Calculated properties

1. clean 4H-SiC (11-20), O atom (in C2H3O2; bonded to C, and to Si of the surface; one of 2 alike) of reacted acetic acid (split into C2H3O2 (on C and Si) and H (on C)), adsorption density 0.93 nm⁻²: HSE06 ΔSCF on r²SCAN+rVV10 geometries (remark: other products may be lower) O 1s core ionization energy (relative to the vacuum level of the surface with no adsorbate, calibrated using one experimental peak) 536.54 eV
2. wet-chemical oxidation by aqueous H2SO5 of the Si-Si bond of SiH(OH)-Si on a Si(100)-like edge of a 10-atom Si cage cluster passivated with H, 3 further explicit waters, etchant at 1 mol/L, its parts already together, a second alternative to the lowest path found, multistep oxidation: ωB97M-V/C-PCM//B3LYP-D4 (remark: this method missed its lab check) ΔG‡ at 25 °C (maximum rise in G from the reactants or any prior minimum) 114.8 kJ mol⁻¹
3. clean (110) face of InP, reaction N (adatom) + P (top layer) → N (top layer) + P (adatom) (incorporation of an adatom), surface cell area 1.47 nm²: RPBE//r²SCAN+rVV10 (remark: not checked against measurements; includes a rearrangement of the surface) energy of incorporation, negative when favorable 0.34 eV
4. CH3CH2CH2CH2(a) → CH3CH2CHCH2(a) + H(a) on the Rh(100) facet: rev-vdW-DF2 transition-state C–H bond length for the bond being broken 1.37 angstrom, ν_imag of the transition state (magnitude, slab frozen) 329 1/cm, Bader charge on the adsorbate in the transition state (net) -0.04 e, zero-point energy correction to the forward activation energy -0.10 eV
5. θ-Al2O3 [C2/m], N on O's site next to interstitial H, in its lowest form at each charge: DD-r²SCAN (remark: the pair may not be bound; its two charges lie on unlike sites or axes; not checked against measurements) charge-state transition level (2−/0) referenced to the VBM 7.08 eV, pressure derivative of the (0/-2) level position above the valence-band maximum 19 meV/GPa, pressure coefficient of E_C − ε(0/-2) 27 meV/GPa
6. a free-standing (100) film of 6 cation layers cut from polar orthorhombic (Pca21) HfO2, polar axis c, 1×2 cell, bare, doped with 2 Y for Hf and 1 O vacancy per 51 Å² cell, dopants in the outermost cation layer: r²SCAN+rVV10 (remark: not checked against measurements; the doped film is only metastable) mean doping-induced bond-vector change in cation layer 1 from the dopant-side face 0.84 angstrom, mean doping-induced bond-vector change in cation layer 2 from the dopant-side face 0.36 angstrom, mean doping-induced bond-vector change in cation layer 3 from the dopant-side face 0.14 angstrom, mean doping-induced bond-vector change in cation layer 4 from the dopant-side face 0.04 angstrom, mean doping-induced bond-vector change in cation layer 5 from the dopant-side face 0.03 angstrom, mean doping-induced bond-vector change in cation layer 6 from the dopant-side face 0.02 angstrom
7. monoclinic hafnia, W–Sr complex (W_Hf–Sr_Hf), charge -2, spin 1, about C1 symmetry, nucleus: Hf with 7 O at 2.06 to 2.26 Å, 3.4 Å from the atom with the most spin: DD-PBE0 on HSE06 geometries (remark: hardly checked against measurements for such a metal; the isotropic part lacks core polarization) isotropic hyperfine coupling constant of ¹⁷⁷Hf 6.47 MHz, dipolar ¹⁷⁷Hf hyperfine coupling constant T (A∥ = a_iso + 2T) -0.20 MHz
8. α-cristobalite SiO2(101) with 4.9 single silanols per nm², O atom (in C5H7NiO2; bonded to C and Ni; one of 2 alike) of the adsorbed product of the step O-H* + Ni(acac)2 → O-Ni(acac)* + Hacac, coverage 0.61 per nm²: r²SCAN on r²SCAN+rVV10 geometries (remark: the product may have lower forms) atoms-in-molecules (AIM) charge on O in the ground state -1.18 e, Bader charge of O with the core hole (hole charge included) -0.72 e, Bader electron gain ΔN of the adsorbate in response to core ionization (overestimates the transferred charge) 0.18, max–min spread in initial-state O 1s chemical shifts among like atoms 0.19 eV
9. sinoite (disilicon dinitride oxide), P–P complex (P_Si–P_Si), charge-state-specific ground-state geometry: r²SCAN (remark: the pair may not be bound; not checked against measurements) Ω_rel for q = +2 with E_F at the valence-band maximum -16.3 Å^3, Ω_rel for q = +2 with E_F at the conduction-band minimum 5.0 Å^3, dE_f/dε_∥ ((001) biaxial strain, tension positive, charge state +2, E_F = E_VBM) 247 meV/%, strain derivative of the defect formation energy under uniaxial tension along [100], charge state +2, Fermi level at the VBM 114 meV/%
10. amorphous indium gallium zinc oxide with an atomic ratio of In:Ga:Zn = 5:1:6, O atom (neighbours Zn at 1.92 Å (which has 4 O), Zn at 1.96 Å (4 O), Zn at 2.01 Å (4 O), Ga at 2.10 Å (3 O); 3.09 Å from the defect) at an O vacancy holding one H (charge -1; as H on metal; the missing O was bonded to 2 In and 1 Ga; nearest metals Ga at 1.6 Å, In at 1.7 Å, In at 2.4 Å, Zn at 3.3 Å and Zn at 3.7 Å): LAK on r²SCAN geometries (remark: such values missed their lab check; a learned potential made the glass; it may ionize in a larger cell; metals trap two of the electrons, and in HSE06 such forms are almost never as stable as charge +1) ¹⁷O quadrupole coupling constant (C_Q) 1.75 MHz, quadrupolar asymmetry 0.58
11. rhombohedral yttrium oxyfluoride [R-3m, #166], Pt interstitial defect (Pt_i): r²SCAN with HSE06 band edges (remark: a further charge may be stable; a lower state may be missing) q_max (stable charge states) 4 e, q_min (lowest stable charge state) 0.00 e
12. hexagonal WC (tungsten carbide) [P-6m2, #187], suspended (0001)-oriented film, 1.28 nm in thickness,, 9 atomic planes, W termination on each side, ordered O adsorption on the top surface at 6.8 atoms nm⁻²: RPBE on rescaled r²SCAN geometries (remark: this method missed its lab check on elements' work functions) mean work function φ (upper and lower surfaces) 5.04 eV